| formula | symmetry | method | result |
|---|---|---|---|
| Pu3SrK4O12 | #229 | r2SCAN | abs(m_spin) on Pu (SOC) 1.77 Bohr magnetons; total spin magnetic moment with spin-orbit coupling 5.65 μB per formula unit |
| UInCl5 | #15 | r²SCAN+U | abs(m_spin) on U (SOC) 1.73 Bohr magnetons |
| PbMn3B4O12 | #155 | r²SCAN+U | abs(m_spin) on Mn (SOC) 3.26 Bohr magnetons; total spin magnetic moment with spin-orbit coupling 11.00 μB per formula unit |
| AmHfB2O6 | #167 | r2SCAN | abs(m_spin) on Am (SOC) 6.16 Bohr magnetons; total spin magnetic moment with spin-orbit coupling 6.87 μB per formula unit |
| IrRh2Co | #139 | r2SCAN | abs(m_spin) on Co (SOC) 2.10 Bohr magnetons |
| NpPbCs2S4 | #10 | r²SCAN+rVV10 | abs(m_spin) on Np (SOC) 2.80 Bohr magnetons |
| KIrH2Cl8 | P-1 | r²SCAN+rVV10 | abs(m_spin) on Ir (SOC) 0.70 Bohr magnetons |
| AuNb2Ti5 | #139 | r2SCAN | abs(m_spin) on Nb (SOC) 0.33 Bohr magnetons |